{"compound": "Fe₅O₈(100) surface", "space_group": "No. 12", "system": "Fe termination above 2 O", "method": "DFT (r2SCAN)", "local magnetic moment of the topmost Fe atoms [Bohr magnetons]": 3.35}
{"compound": "GdPdSb(101̄0) surface", "space_group": "No. 186", "system": "PdSb termination above 2 Gd", "method": "DFT (r2SCAN)", "local magnetic moment of the topmost Gd atoms [Bohr magnetons]": 7.06}
{"compound": "C₁₂H₈MnN₄S₂(001) surface", "space_group": "No. 15", "system": "S termination above C and H", "method": "r2SCAN+rVV10", "local magnetic moment of the topmost Mn atoms [Bohr magnetons]": 3.89}
{"compound": "orthorhombic perovskite GdGaO₃(001) surface", "system": "O termination above 2 O and Gd", "method": "DFT (r2SCAN)", "local magnetic moment of the topmost Gd atoms [Bohr magnetons]": 6.83}
{"compound": "Tl2Nb6VCl18", "space_group": "R-3", "system": "(01-12) surface, ending in Tl over Cl", "method": "r2SCAN+U", "local magnetic moment of the topmost V atoms [Bohr magnetons]": 2.48}
{"compound": "LaMnCoSi₂(001) surface", "space_group": "No. 119", "system": "half a plane of La termination above Si", "method": "DFT (r2SCAN)", "local magnetic moment of the topmost Mn atoms [Bohr magnetons]": 3.15, "local magnetic moment of the topmost Co atoms [Bohr magnetons]": 1.39}
{"compound": "NaPr₂OsO₆(010) surface", "space_group": "No. 14", "system": "O termination above O", "method": "DFT (r2SCAN)", "remark": "4f moments left out", "local magnetic moment of the topmost Os atoms [Bohr magnetons]": 1.20}
{"compound": "C₁₄H₁₆CuN₆S₂(010) surface", "space_group": "No. 36", "system": "N termination above 2 H", "method": "r2SCAN+rVV10", "local magnetic moment of the topmost Cu atoms [Bohr magnetons]": 0.65}
{"compound": "Co₂B(001) surface", "space_group": "No. 62", "system": "Co termination above B", "method": "DFT (r2SCAN)", "local magnetic moment of the topmost Co atoms [Bohr magnetons]": 1.66}
{"compound": "Cs₂IrCl₆(110) surface", "space_group": "No. 225", "system": "2 Cl termination above Cs₂IrCl₂", "method": "r2SCAN+rVV10", "local magnetic moment of the topmost Ir atoms [Bohr magnetons]": 0.58}
{"compound": "BaVAs2O8", "space_group": "P21/c", "system": "(110) surface, ending in Ba over O", "method": "r2SCAN+U", "local magnetic moment of the topmost V atoms [Bohr magnetons]": 0.69}
{"compound": "Co₂FeAl(111) surface", "space_group": "No. 225", "system": "half a plane of Fe termination above Co", "method": "DFT (r2SCAN)", "local magnetic moment of the topmost Fe atoms [Bohr magnetons]": 3.06, "local magnetic moment of the topmost Co atoms [Bohr magnetons]": 1.68}
{"compound": "CaIr₂O₆(100) surface", "space_group": "No. 62", "system": "2 O termination above O", "method": "DFT (r2SCAN)", "local magnetic moment of the topmost Ir atoms [Bohr magnetons]": 0.01}
{"compound": "CuTi(PO₄)₂(101̄) surface", "space_group": "No. 11", "system": "2 O termination above O", "method": "DFT (r2SCAN)", "local magnetic moment of the topmost Cu atoms [Bohr magnetons]": 0.69}
{"compound": "AgVP₂S₆(110) surface", "space_group": "No. 13", "system": "half a plane of S termination above S, Ag, P, half a plane of S and S", "method": "r2SCAN+rVV10", "local magnetic moment of the topmost V atoms [Bohr magnetons]": 1.70}
{"compound": "PuSbTe(001) surface", "space_group": "No. 129", "system": "Te termination above Pu", "method": "r2SCAN+rVV10", "local magnetic moment of the topmost Pu atoms [Bohr magnetons]": 5.01}